Computed values

At the r²SCAN level, a free-standing 2.04 nm diameter [100] nanowire of Ir [Fm-3m] (88 atoms per repeat) shows a mean change in bond length on relaxing from the ideal cut of -0.9 % and a largest distance between nuclei across the wire of 19.4 Å.

At the r²SCAN level, a free-standing 1.35 nm diameter [010] nanowire of PtSi [#62] (34 atoms per unit cell, composition Pt<sub>17</sub>Si<sub>17</sub>) shows a mean change in bond length on relaxing from the ideal cut of 0.0 % and a largest distance between nuclei across the wire of 12.4 Å.